DFT results

With DFT (r2SCAN), we obtain for Sc3Rh2Al (P4/mmm) (remark: metallic, and in good metals electrons carry most of the heat) a K/μ of 2.39, a compressional wave velocity of 5.58 km s⁻¹, a vt of 2.89 km s⁻¹, an average acoustic velocity of 3.24 km s⁻¹, a Debye temperature TD of 371 K and a lower limit of lattice thermal conductivity of 0.94 W/(m·K).
Calculations on PbS3O10 (Pbcn, No. 60) with DFT (r2SCAN) yield a K/μ of 1.96, a compressional wave velocity of 3.45 km s⁻¹, a vt of 1.90 km s⁻¹, an average acoustic velocity of 2.12 km s⁻¹, a Debye temperature TD of 263 K and a lower limit of lattice thermal conductivity of 0.70 W/(m·K).
Calculations on CuInTiSe3 (P2_1/m, No. 11) with DFT (r2SCAN) yield a K/μ of 1.99, a compressional wave velocity of 3.28 km s⁻¹, a vt of 1.80 km s⁻¹, an average acoustic velocity of 2.01 km s⁻¹, a Debye temperature TD of 212 K and a lower limit of lattice thermal conductivity of 0.48 W/(m·K).
With r2SCAN+rVV10, we obtain for La3ZnAlSe7 (P63) a K/μ of 2.09, a compressional wave velocity of 3.93 km s⁻¹, a vt of 2.12 km s⁻¹, an average acoustic velocity of 2.37 km s⁻¹, a Debye temperature TD of 238 K and a lower limit of lattice thermal conductivity of 0.52 W/(m·K).
Calculations on Sr2Zn3Sn (Fmmm, No. 69) with DFT (r2SCAN) (remark: metallic, and in good metals electrons carry most of the heat) yield a K/μ of 1.61, a compressional wave velocity of 3.73 km s⁻¹, a vt of 2.18 km s⁻¹, an average acoustic velocity of 2.41 km s⁻¹, a Debye temperature TD of 241 K and a lower limit of lattice thermal conductivity of 0.51 W/(m·K).
Calculations on BaSr4Zn5 (P4/mmm) with DFT (r2SCAN) (remark: metallic, and in good metals electrons carry most of the heat) yield a K/μ of 1.47, a compressional wave velocity of 3.39 km s⁻¹, a vt of 2.02 km s⁻¹, an average acoustic velocity of 2.24 km s⁻¹, a Debye temperature TD of 214 K and a lower limit of lattice thermal conductivity of 0.43 W/(m·K).
Calculations on La3Y2TaN6 (C2/m, No. 12) with DFT (r2SCAN) (remark: metallic, and in good metals electrons carry most of the heat) yield a K/μ of 1.63, a compressional wave velocity of 6.27 km s⁻¹, a vt of 3.64 km s⁻¹, an average acoustic velocity of 4.04 km s⁻¹, a Debye temperature TD of 485 K and a lower limit of lattice thermal conductivity of 1.2 W/(m·K).
With DFT (r2SCAN), we obtain for BaIrInSn (R3m, No. 160) (remark: metallic, and in good metals electrons carry most of the heat) a K/μ of 2.37, a compressional wave velocity of 3.42 km s⁻¹, a vt of 1.78 km s⁻¹, an average acoustic velocity of 1.99 km s⁻¹, a Debye temperature TD of 194 K and a lower limit of lattice thermal conductivity of 0.42 W/(m·K).